Calculated properties

| Compound | Symmetry | Case | Theory | Remark | Result |
|---|---|---|---|---|---|
| amorphous indium gallium zinc oxide with an atomic ratio of In:Ga:Zn = 3:1:1 | - | In atom (bonded to 6 O; to 5 O without the defect; 3.15 Å from the defect) at interstitial H (charge -1; as a hydroxyl; nearest metals Zn at 2.3 Å, In at 2.4 Å, In at 2.5 Å, In at 3.0 Å and In at 3.2 Å) | DFT-r2SCAN | not checked against measurements; a learned potential made the glass; it may ionize in a larger cell; metals trap two of the electrons, and in HSE06 such forms are almost never as stable as charge +1; without the cell's charged background, about 0.2 eV higher per unit of positive charge; with the core hole its sign may differ | initial-state In 1s binding-energy shift (relative to its element's mean in the defect-free film) -0.16 eV; initial-state In 1s binding-energy shift (relative to the same atom without the defect) -0.06 eV |
| pristine (111) facet of Ni | - | ordered monolayer of the carboxylic acid C13H23F3O2 (R-COOH → RCOO* + ½ H2, R = 12,12,12-trifluorododecyl), surface density 3.21 molecules per nm², 1 in each cell | r2SCAN+rVV10 on rev-vdW-DF2 geometries | not checked against measurements | reaction energy per molecule (from the uncoated surface and the gas, negative if favourable) -2.10 eV; work function of the uncoated surface 5.02 eV |
| bare Ge(100) with tilted surface dimers in a p(2×2) arrangement | - | etch step CF4(g) → CF3 (on 1 Ge) + F (on 1 Ge) (CF4 breaking its C-F bond), surface unit cell of 1.28 nm² | RPBE//r2SCAN+rVV10 | not checked against measurements | energy of the same dissociation (from the separated reactants to its lowest product found, which may be bonded otherwise than in the equation) -1.05 eV |
| an adlayer of MoCp on Si-terminated Mo5Si3(110) | - | 1.68 nm² cell | rev-vdW-DF2 | - | work function (0.6 per nm²) 4.56 eV; mean Bader charge per adsorbate (0.6 per nm²) 0.26 e; work function (1.2 per nm²) 4.31 eV; mean Bader charge per adsorbate (1.2 per nm²) 0.23 e; work function (1.8 per nm²) 4.15 eV; mean Bader charge per adsorbate (1.8 per nm²) 0.21 e |
| MoCl5 adsorbed on hydroxylated bixbyite Y2O3(111), with 3.1 bridging OH per nm² | - | coverage 0.52 per nm², intact | r2SCAN+rVV10 | at best metastable, as a reacted form is lower in r2SCAN+rVV10; a bond of the surface opens | shortest bond from adsorbate Cl to surface Y 2.79 Å; shortest bond from adsorbate Mo to surface O 1.79 Å; shortest hydrogen bond (O-H···Cl, from the surface's H to the acceptor) 2.35 Å; largest change in Mo-Cl bond length on adsorption 0.288 Å |
| transition state of the gas-phase oxidative addition TaHCp2 + HF → TaH2Cp2F | - | singlet PES | ωB97X-D3(BJ) | - | F-H distance (breaking bond) 1.10 Å; F-H Mayer bond order (breaking bond) 0.52; Ta-F distance (forming bond) 2.33 Å; Ta-F Mayer bond order (forming bond) 0.35; Ta-H distance (forming bond) 1.92 Å; Ta-H Mayer bond order (forming bond) 0.34 |
| Al | Fm-3m | randomly placed Mo atoms on Al sites, 2.9 per 100 lattice sites | DFT-PBEsol | - | shortest distance from Mo to the nearest Mo 2.87 Å; shortest distance from Mo to the nearest Al 2.66 Å; shortest distance from Al to the nearest Al 2.66 Å |
| amorphous GaZnO_x (Ga/Zn = 2/1) | - | O atom (bonded to 1 Ga and 2 Zn; 3.82 Å from the defect) at an O vacancy (charge 0; the missing O was bonded to 3 Ga; nearest metals Ga at 1.6 Å, Ga at 1.7 Å, Zn at 3.4 Å, Zn at 3.4 Å and Ga at 3.5 Å) | DFT-r2SCAN | not checked against measurements; a learned potential made the glass; includes a lasting rearrangement of the glass; with the core hole its sign may differ | initial-state O 1s binding-energy shift (relative to its element's mean in the defect-free film) -0.80 eV; initial-state O 1s binding-energy shift (relative to the same atom without the defect) -0.04 eV |
| the gas-phase reaction CH3CH2NCH2 → C2H4 + CH2NH | - | - | RPBE//PBE0-D3(BJ) | not checked against measurements | reaction enthalpy at 298 K 71.4 kJ/mol |
| clean platinum (111) surface | - | reaction Ta(NMe2)5 → Ta(NMe2)4* + NMe2* (dissociative adsorption), surface cell area 1.07 nm² | rev-vdW-DF2//r2SCAN+rVV10 | not checked against measurements; a structure isn't fully relaxed; its electronic state is in doubt | reaction energy (from the separated reactants to the product, at the best site found) -2.38 eV |
| gaseous NbI4 | - | name: niobium tetraiodide | binary-encounter-Bethe (BEB) theory on G0W0 levels//ωB97X-D3(BJ) | not checked against measurements | total electron-impact ionization cross section at 8 eV 0.0701 Å²; total electron-impact ionization cross section at 10 eV 0.544 Å²; total electron-impact ionization cross section at 12 eV 3.30 Å²; total electron-impact ionization cross section at 15 eV 9.08 Å²; total electron-impact ionization cross section at 20 eV 16.0 Å²; total electron-impact ionization cross section at 30 eV 23.7 Å² |
| gaseous SbMe2(OiPr) | - | name: isopropoxodimethylantimony | ωB97M-V//ωB97X-D3(BJ) | - | change in the cation's energy on relaxing from the neutral's geometry -0.54 eV |
| SiH2 adsorbed on Si-terminated Mo3Si(110) precovered with 17.7 F per nm² | - | 1.35 nm² cell | rev-vdW-DF2 | the surface itself rearranges; the layer rearranges into a higher form than its reference, and a lower one may exist; an adsorbed state may be short-lived | net Bader charge on the adsorbate 0.08 e; work function change on adsorption -0.23 eV; highest harmonic wavenumber of the adsorbate 2190 cm-1 |
| solid Hf(C5H5)2(CH6B)Cl (CH6B has SMILES [BH3-]C) | - | hypothetical molecular crystal isostructural with its zirconium counterpart, space group P21/c, 8 formula units per primitive cell | rev-vdW-DF2 | - | density 2.120 g/cm³; lattice constant along the unique axis 13.085 Å |
| Mo at the Σ5 (210)[001] symmetric tilt grain boundary of Cu (fcc) | - | substitutional at Cu site, 3.5 solute atoms/nm² | r2SCAN + Landauer transport | this method missed its lab check on pure metals' clean boundaries; what a magnetic solute adds depends strongly on the functional; the functionals differ on the solute's moment; may not be converged | specific resistance added to the clean boundary's 0.596 fΩ m²; specific resistance 0.737 fΩ m²; mean electron reflection probability 46.0 %; Landauer conductance per area 0.6246 ×10¹⁵ S/m² |
| amorphous indium gallium zinc oxide with an atomic ratio of In:Ga:Zn = 1:1:4 | - | Zn atom (bonded to 4 O; 3.74 Å from the defect) at an O vacancy holding one H (charge -1; as H on metal; the missing O was bonded to 1 In, 1 Ga and 2 Zn; nearest metals Ga at 1.9 Å, Zn at 2.1 Å, In at 2.4 Å, Zn at 2.6 Å and In at 3.3 Å) | LAK on r2SCAN geometries | such values missed their lab check; a learned potential made the glass; it may ionize in a larger cell; metals trap two of the electrons, and in HSE06 such forms are almost never as stable as charge +1 | quadrupole coupling C_Q of ⁶⁷Zn 16.2 MHz |